DFT results

[PBEsol, quasi-harmonic to first order] lanthanum monogermanide (space group Pnma): mean linear thermal expansivity at 300 K calculated with the PBEsol functional = 11.0 ppm/K, linear thermal expansivity α averaged from 300 K to 1000 K using the PBEsol functional = 11.4 ppm/K, average Grüneisen parameter at 300 K (PBEsol) = 1.43, PBEsol thermal pressure coefficient at 300 K = 2.27 MPa/K